compound	system	functional	remark	binding energy (positive if bound) relative to interstitial F 5.7 Å into the amorphous HfO2 (Fermi level at the VBM of amorphous In3GaZn2O8) [eV]	binding energy (positive if bound) relative to interstitial F 5.7 Å into the amorphous HfO2 (Fermi level at mid-gap of amorphous In3GaZn2O8) [eV]	binding energy (positive if bound) relative to interstitial F 5.7 Å into the amorphous HfO2 (Fermi level at the CBM of amorphous In3GaZn2O8) [eV]
an O vacancy with added F near the interface of amorphous HfO2 on amorphous In3GaZn2O8	2.0 Å into the amorphous HfO2 from interface 1	HSE	one site in one model; a lower structure may be missing; not checked against measurements	-0.97	0.23	0.23